Calculated properties

[r²SCAN-D4/SMD//B3LYP-D4 with 12 explicit outer waters] [Ce(H2O)8]³⁺(aq) + C3H6NO2⁻(aq) ⇌ [Ce(C3H6NO2)(H2O)7]²⁺(aq) + H2O, ligand, in any protonation state: L-alaninate (remark: the same calculation in ωB97M-V/SMD missed its lab check; the method's mean absolute error on like measurements is 2.9 log units; Ce's f orbital was held fixed, which can move it by several kJ/mol): log K for binding at 25 °C = 1.9
[r2SCAN] interstitial C near the interface of SiO2 on 4H-SiC(11-20), 0.7 Å into the amorphous SiO2 from interface 2, bonded to 1 C + 1 O at charge +2, bonded to 1 C + 1 O + 1 Si at charge -2 (remark: one site in one model; the same calculation in HSE06 missed its lab check): spacing of the (q/q−1) and (q+1/q) charge transition levels, U_eff = ε(q/q−1) − ε(q+1/q), at q = +1 = -1.19 eV, spacing of the (q/q−1) and (q+1/q) charge transition levels, U_eff = ε(q/q−1) − ε(q+1/q), at q = 0 = 2.58 eV
[PBEsol] AlNi (Pm-3m), random substitution of aluminum by silicon, 25.0 per 100 lattice sites, or 50% of the Al sites: root-mean-square displacement of atoms from their ideal lattice positions = 0.11 Å, maximum principal strain relative to the perfect crystal at equal volume, in any cell, ±2 percentage points = 0.6 %
[HSE06-D3(BJ)] β-Si3N4(0001) covered with NH2 (6.0 nm⁻²) and NH (6.0 nm⁻²), band of the symmetric N-H stretch of weakly hydrogen-bonded NH2 bonded to Si (3 modes per cell) at the reacting site before the step N-H* + RuCp2 → N-Ru(C5H5)* + CpH, 1.5 nm² cell (remark: not checked against measurements): infrared band strength per cell for out-of-plane polarisation = 0.3 km/mol
[LAK on r²SCAN geometries] amorphous Ga-Zn oxide (Ga:Zn = 5:1), O atom (bonded to 2 Ga; to 3 Ga without the defect; 2.42 Å from the defect) at an O vacancy (charge +2; the missing O was bonded to 3 Ga; nearest metals Ga at 1.9 Å, Ga at 2.8 Å, Ga at 2.9 Å, Ga at 3.1 Å and Ga at 3.6 Å) (remark: such values missed their lab check; a learned potential made the glass; includes a lasting rearrangement of the glass): NQCC C_Q for ¹⁷O = 5.23 MHz
[r²SCAN+rVV10] GaN with dual cation substitution by Li (16.7%) and Ta (16.7%) in the layered-hexagonal (h-BN-type) phase, layers held planar, stress-free, one quasi-random Ga32Li8Ta8N48 cell (remark: not checked against measurements): unit-cell dimension a = 3.383 Å, c = 4.570 Å
[optB88-vdW//rev-vdW-DF2] SiH3CH3* → CH3* + SiH3* on Cl-precovered, Si-terminated NiSi2(111) (9.5 Cl/nm²), 1.15 nm² cell (remark: the same calculation in rev-vdW-DF2 missed its lab check on clean surfaces' barriers; the barrier may be too high, as the path starts above the reactants' lowest state; the surface itself rearranges; the layer rearranges into a higher form than its reference, and a lower one may exist): transition-state energy referenced to the vapour-phase reactant = 2.73 eV, change in apparent activation energy relative to the clean surface, both measured from the gas phase = 1.40 eV
[rev-vdW-DF2] I(ads) on Ru(0001) carrying 1.3 preadsorbed ethylbenzene molecules per square nanometre, 1.59 nm² cell, PhEt: ethylbenzene (remark: this method missed its lab check on clean surfaces; the clean surface's cell may differ in width): adsorption energy difference from the bare surface (positive if weaker) = 0.16 eV
[PBEsol on rescaled r²SCAN geometries] Al3Ti (I4/mmm), I bound to the Ti vacancy (remark: not checked against measurements; the lowest interstitial has a host atom off its site, which may take a high barrier to reach; a lower, broken-up form of the interstitial isn't counted): log10 of the vacancy concentration per host atom required to trap 50% of the I at 100 °C = -45.0, log10 of the vacancy concentration per host atom required to trap 50% of the I at 400 °C = -25.4, log10 of the vacancy concentration per host atom required to trap 50% of the I at 800 °C = -16.3
[r²SCAN+rVV10] GaAs(100)-(2×2), ending in As dimers with one H each, etch step *AsH + HI(g) → I (on 2 Ga) + *AsH-H (HI splitting its H-I bond), 1.28 nm² cell (remark: not checked against measurements): E_a from the adsorbed state = 0.64 eV, energy of the TS referenced to the separated reactants = 0.25 eV, energy barrier for the back reaction = 1.20 eV, effective activation energy E_a,eff (largest uphill climb from any state to a later one) = 0.64 eV
[B3LYP-D4/C-PCM] TS3 for Si–O bond cleavage in Si(OSiH3)F2-OSiH3 (SiO2 cluster model) by aqueous HF2⁻, no further explicit waters, etchant at 1 mol/L, associative path; at this point: Si-O breaks: length of the Si–O bond to the leaving group = 2.956 Å, magnitude of the unstable-mode frequency = 56 1/cm
[r²SCAN on r²SCAN+rVV10 geometries] half-monolayer (2×1) phase of O in triply coordinated sites on Mo(110), surface Mo atom (bonded to O and 10 Mo, and to Cl of the adsorbate; 1.1 Å below the adsorbate-free surface's top heavy atom) beside intact adsorbed MoOCl4, coverage 0.89 per nm² (remark: partly dissociated, with a bond stretched by over 18%; at best metastable, as a reacted form is lower): Q_Bader of Mo (ground state) = 0.53 e, final-state partial charge on Mo from Bader analysis, including the charge of the core hole = 0.09 e
[RPBE on r²SCAN+rVV10 geometries] short-circuited VN(001)/KNbO3(001)/VN(001) heterostructure with KNbO3 in the tetragonal P4mm phase, 16 cation planes thick, ending in NbO2 below and KO above, rock-salt VN strained to fit the film, started as one domain, polarized toward the top interface, polarity named as it started (remark: the same calculation in HSE06 missed its lab check; the film split into two opposed domains, so its polarization and field are only means; carriers spilled into the film in r2SCAN+rVV10, so barriers and fields reflect a pinned band edge, not the interface; rough, as the potential in the film isn't linear): conduction-band offset from the electrode Fermi level (P away from the interface) = -0.35 eV, electron Schottky barrier height with polarization pointing toward the interface = -0.70 eV, hole barrier Φ_h at the interface with negative bound polarization charge = 1.93 eV, Φ_p (P pointing toward the interface) = 2.28 eV
[optB88-vdW on rev-vdW-DF2 geometries] bare Au(111), ordered monolayer of the alcohol C18H38O (R-OH → RO* + ½ H2, R = octadecyl), 5.49 molecules per nm², 2 per cell (remark: not checked against measurements; noisy by about 0.05 eV; without the herringbone reconstruction): φ (uncoated substrate) = 5.49 eV
[r²SCAN+rVV10] OH adsorbed on bare tetragonal SrTiO3(001) with SrO termination, coverage 0.83 per nm², intact (remark: not checked against measurements; the real surface's reconstruction is left out): adsorption energy, negative when adsorption is favourable = -1.83 eV
[harmonic transition-state theory on RPBE//rev-vdW-DF2] the reaction O2* → 2 O* on Rh(211) precovered with 7.5 O per nm², 1.07 nm² cell (remark: the layer rearranges into a higher form than its reference, and a lower one may exist; no saddle, as the path falls straight to the products): log10(k_rev/s⁻¹) at 300 °C, per site at unit coverages = -0.2
[HSE06] simulation model 2 of a non-crystalline SiO2 layer over non-crystalline InGaZnO4, added F atom (bonded to 1 Ga at 1.85 Å; 4.0 Å into the amorphous InGaZnO4 from the interface) at an O vacancy with added F (charge +1; 4.0 Å into the amorphous InGaZnO4 from the interface) in a stack (remark: one small model of the interface; includes a wider rearrangement of the stack; atoms move off their sites): ground-state F partial charge from intrinsic atomic orbitals = -0.55 e
[RPBE//r²SCAN+rVV10] amorphous SiO2 terminated with free OH groups at 1.4 per nm², etch step (*O)Si(OH)3 + H2O(g) → *OH + Si(OH)4(g) (H2O breaking the last Si-O back bond; once the site has reacted with 2 H2O), at the Si that starts bonded to O at 1.61, O at 1.63, O at 1.63 and O at 1.63 Å, whose 1.63 Å bond breaks, 1.45 nm² cell (remark: not checked against measurements; one patch of a glass that a learned potential made; one site of one small amorphous model; the reference surface relaxed to a lower form; the surface is metastable, as it has a lower form): initial-state adsorption energy E_ad (negative for binding) = -0.38 eV, reaction energy from separated reactants to separated products = -0.03 eV, energy of the adsorbed products relative to the separated reactants = 0.18 eV, desorption energy of the gas-phase product = -0.21 eV
[r²SCAN ΔSCF on r²SCAN+rVV10 geometries] Si-terminated bare CoSi2(111) surface (outermost trilayer Si-Co-Si), C atom (in CH3; bonded to 3 H, and to Si of the surface) of reacted InMe3 (split into CH3In (on Co and Si), CH3 (on Co and Si) and CH3 (on Si)), coverage 0.91 per nm² (remark: its lab check passed, but had no case like this; other products may be lower): C 1s binding energy (referenced to the Fermi level, calibrated to one measured line) = 283.43 eV
[harmonic transition-state theory on rev-vdW-DF2] bond cleavage in adsorbed SiBrCl yielding SiBr* + Cl* on the Mo/Si termination of tetragonal MoSi2(110) (remark: this method missed its lab check on barriers; the saddle is mainly another motion than the bond's breaking): log10(k_1/s⁻¹), forward step, T = 200 °C = 10.3, log10(k_1/s⁻¹), forward step, T = 300 °C = 10.7, log10(k_1/s⁻¹), forward step, T = 400 °C = 11.0, log10(k_rev/s⁻¹) at 300 °C, per site at unit coverages = 7.7
[PBEsol on r²SCAN geometries] excess Sb atom in non-crystalline Ta75Si25, relaxed from the largest voids, mean over sites (remark: not checked against measurements; a learned potential made the glass): dissolution energy relative to bulk Sb = 1.79 eV
[r²SCAN+rVV10] short-circuited W(110)/HfO2(001)/W(110) capacitor with a polar Pca2_1 film, 8 cation planes thick, bcc W strained to fit the film, abrupt single-domain model, polarization counted from cubic fluorite, with 1/2 N added for each outermost cation at its top interface, polarized away from the top interface, at the interface that the polarization points away from (remark: not checked against measurements): max. height of film O above the film's terminating cation layer = 1.60 Å
[ωB97M(2) with measured sublimation enthalpies and rev-vdW-DF2's formation energy of the solid] reaction Ti(N(CH3)2)2Cl2(g) + 4 Si2H6(g) → TiSi2(s) + 2 CH3NCH2(g) + 2 SiH3Cl(g) + 2 H2(g) + 4 SiH4(g) (remark: the same calculation in ωB97M-V missed its lab check): heat of reaction at 298 K (ΔH) = 1.13 eV
[PBEsol on rescaled r²SCAN geometries] AlTi (P4/mmm), substrate-free layer, 1.85 nm thick, parallel to the (111) plane, indices of the four-atom cell, 8 atomic layers (remark: a lower magnetic state may have been missed; functionals differ widely on its moments): largest local magnetic moment on any atom = 0.48 μB, minimum local magnetic moment (negative if antiparallel to the largest) = -0.01 μB, sum of local magnetic moments per 16-atom cell = 1.08 μB